{"formula": "orthorhombic HfNiIr", "sg": "Cmcm", "xc": "r2SCAN", "shortest Hf–Ni bond length [Å]": 2.59, "shortest Ni–Ir bond length [Å]": 2.70}
{"formula": "SrPd9As2", "sg": "I41/amd", "xc": "r2SCAN", "shortest Pd–As bond length [Å]": 2.56, "shortest Sr–Pd bond length [Å]": 3.32}
{"formula": "Cs2LiCu2Br6", "sg": "C2/m", "xc": "r²SCAN+U+rVV10", "shortest Cu–Br bond length [Å]": 2.38, "shortest Li–Br bond length [Å]": 2.67, "shortest Cs–Br bond length [Å]": 3.76}
{"formula": "hexagonal Y₃IrIn₃Ge₂", "sg": "P6̄2m", "xc": "r2SCAN", "shortest Ir–In bond length [Å]": 2.79, "shortest In–Ge bond length [Å]": 2.81, "shortest Y–Ir bond length [Å]": 2.94}
{"formula": "rhombohedral Cs₂Cu₃PdF₁₂", "sg": "R3̄m", "xc": "r2SCAN", "shortest Cu–F bond length [Å]": 1.90, "shortest Pd–F bond length [Å]": 1.94, "shortest Cs–F bond length [Å]": 3.11}
{"formula": "monoclinic Na₂UV₂O₆", "sg": "C2/m", "xc": "r²SCAN+U", "shortest V–O bond length [Å]": 2.07, "shortest U–O bond length [Å]": 2.16, "shortest Na–O bond length [Å]": 2.32}
{"formula": "orthorhombic K₂BeSiSe₄", "sg": "Fddd", "xc": "r²SCAN+rVV10", "shortest Be–Se bond length [Å]": 2.26, "shortest Si–Se bond length [Å]": 2.26, "shortest K–Se bond length [Å]": 3.49}
{"formula": "tetragonal Mg₄CuAu", "sg": "I422", "xc": "r2SCAN", "shortest Cu–Au bond length [Å]": 2.66, "shortest Mg–Cu bond length [Å]": 2.77}